We ran a learned potential, harmonic, on a structure that the potential relaxed and DFT didn't on RuGdH3 in Pm-3m (element: H) and found that its lowest optical phonon at Γ (negative if imaginary) by a learned potential is 118 cm⁻¹, its highest phonon at Γ without the LO shift by a learned potential is 1329 cm⁻¹, its lowest phonon among the waves that double the cell (negative if imaginary) by a learned potential is 56 cm⁻¹, its most imaginary phonon (negative, or 0 if there is none) by a learned potential is 0 cm⁻¹, its top of the phonon spectrum by a learned potential is 1512 cm⁻¹ and its mean phonon frequency by a learned potential is 586 cm⁻¹.

When Nd8Ti8O19Se9 in Pmmm is calculated with a learned potential, harmonic, on a structure that the potential relaxed and DFT didn't, the lowest optical phonon at Γ (negative if imaginary) by a learned potential is -77 cm⁻¹, the highest phonon at Γ without the LO shift by a learned potential is 888 cm⁻¹, the lowest phonon among the waves that double the cell (negative if imaginary) by a learned potential is -77 cm⁻¹, the most imaginary phonon (negative, or 0 if there is none) by a learned potential is -77 cm⁻¹ and the top of the phonon spectrum by a learned potential is 902 cm⁻¹.

We ran PET-MAD, harmonic (on a structure that the potential relaxed and DFT didn't) on GaPBr4Cl4 in P-4m2 and found that its lowest optical phonon at Γ (negative if imaginary) by a learned potential is 3 cm⁻¹, its highest phonon at Γ without the LO shift by a learned potential is 633 cm⁻¹, its lowest phonon among the waves that double the cell (negative if imaginary) by a learned potential is -15 cm⁻¹, its most imaginary phonon (negative, or 0 if there is none) by a learned potential is -15 cm⁻¹ and its top of the phonon spectrum by a learned potential is 649 cm⁻¹.

We ran PET-MAD, harmonic (on a structure that the potential relaxed and DFT didn't) on HgSrSeS in Cm (element: Sr) and found that its lowest optical phonon at Γ (negative if imaginary) by a learned potential is 56 cm⁻¹, its highest phonon at Γ without the LO shift by a learned potential is 354 cm⁻¹, its lowest phonon among the waves that double the cell (negative if imaginary) by a learned potential is 17 cm⁻¹, its most imaginary phonon (negative, or 0 if there is none) by a learned potential is 0 cm⁻¹, its top of the phonon spectrum by a learned potential is 383 cm⁻¹ and its mean phonon frequency by a learned potential is 132 cm⁻¹.

When WTi4Sb in Cmmm is calculated with PET-MAD, harmonic (on a structure that the potential relaxed and DFT didn't), the lowest optical phonon at Γ (negative if imaginary) by a learned potential is 99 cm⁻¹, the highest phonon at Γ without the LO shift by a learned potential is 290 cm⁻¹, the lowest phonon among the waves that double the cell (negative if imaginary) by a learned potential is 40 cm⁻¹, the most imaginary phonon (negative, or 0 if there is none) by a learned potential is 0 cm⁻¹, the top of the phonon spectrum by a learned potential is 305 cm⁻¹ and the mean phonon frequency by a learned potential is 189 cm⁻¹.

When Zr2Cu in I4/mmm is calculated with PET-MAD, harmonic (on a structure that the potential relaxed and DFT didn't), the lowest optical phonon at Γ (negative if imaginary) by a learned potential is 133 cm⁻¹, the highest phonon at Γ without the LO shift by a learned potential is 209 cm⁻¹, the lowest phonon among the waves that double the cell (negative if imaginary) by a learned potential is 37 cm⁻¹, the most imaginary phonon (negative, or 0 if there is none) by a learned potential is 0 cm⁻¹, the top of the phonon spectrum by a learned potential is 209 cm⁻¹ and the mean phonon frequency by a learned potential is 132 cm⁻¹.

When Cs2PtO in P4/mbm is calculated with PET-MAD, harmonic (on a structure that the potential relaxed and DFT didn't), the lowest optical phonon at Γ (negative if imaginary) by a learned potential is 33 cm⁻¹, the highest phonon at Γ without the LO shift by a learned potential is 560 cm⁻¹, the lowest phonon among the waves that double the cell (negative if imaginary) by a learned potential is -32 cm⁻¹, the most imaginary phonon (negative, or 0 if there is none) by a learned potential is -32 cm⁻¹ and the top of the phonon spectrum by a learned potential is 651 cm⁻¹.

We ran a learned potential, harmonic, on a structure that the potential relaxed and DFT didn't on KNa2B3O6 in C2/c (element: Na) and found that its lowest optical phonon at Γ (negative if imaginary) by a learned potential is 74 cm⁻¹, its highest phonon at Γ without the LO shift by a learned potential is 1576 cm⁻¹, its lowest phonon among the waves that double the cell (negative if imaginary) by a learned potential is 19 cm⁻¹, its most imaginary phonon (negative, or 0 if there is none) by a learned potential is 0 cm⁻¹, its top of the phonon spectrum by a learned potential is 1582 cm⁻¹ and its mean phonon frequency by a learned potential is 524 cm⁻¹.

When ReGdH4 in Cmcm (element: H) is calculated with a learned potential, harmonic, on a structure that the potential relaxed and DFT didn't, the lowest optical phonon at Γ (negative if imaginary) by a learned potential is -694 cm⁻¹, the highest phonon at Γ without the LO shift by a learned potential is 2436 cm⁻¹, the lowest phonon among the waves that double the cell (negative if imaginary) by a learned potential is -695 cm⁻¹, the most imaginary phonon (negative, or 0 if there is none) by a learned potential is -695 cm⁻¹ and the top of the phonon spectrum by a learned potential is 2438 cm⁻¹.

When BiCuSr in P6_3/mmc (element: Sr) is calculated with a learned potential, harmonic, on a structure that the potential relaxed and DFT didn't, the lowest optical phonon at Γ (negative if imaginary) by a learned potential is 55 cm⁻¹, the highest phonon at Γ without the LO shift by a learned potential is 162 cm⁻¹, the lowest phonon among the waves that double the cell (negative if imaginary) by a learned potential is 36 cm⁻¹, the most imaginary phonon (negative, or 0 if there is none) by a learned potential is 0 cm⁻¹, the top of the phonon spectrum by a learned potential is 169 cm⁻¹ and the mean phonon frequency by a learned potential is 101 cm⁻¹.

We ran a learned potential, harmonic, on a structure that the potential relaxed and DFT didn't on PdSr2C3 in P-3m1 and found that its lowest optical phonon at Γ (negative if imaginary) by a learned potential is 28 cm⁻¹, its highest phonon at Γ without the LO shift by a learned potential is 1434 cm⁻¹, its lowest phonon among the waves that double the cell (negative if imaginary) by a learned potential is 13 cm⁻¹, its most imaginary phonon (negative, or 0 if there is none) by a learned potential is 0 cm⁻¹, its top of the phonon spectrum by a learned potential is 1481 cm⁻¹ and its mean phonon frequency by a learned potential is 482 cm⁻¹.

When RuTcTiSb in F-43m (element: Sb) is calculated with a learned potential, harmonic, on a structure that the potential relaxed and DFT didn't, the lowest optical phonon at Γ (negative if imaginary) by a learned potential is 210 cm⁻¹, the highest phonon at Γ without the LO shift by a learned potential is 244 cm⁻¹, the lowest phonon among the waves that double the cell (negative if imaginary) by a learned potential is 132 cm⁻¹, the most imaginary phonon (negative, or 0 if there is none) by a learned potential is 0 cm⁻¹, the top of the phonon spectrum by a learned potential is 323 cm⁻¹ and the mean phonon frequency by a learned potential is 201 cm⁻¹.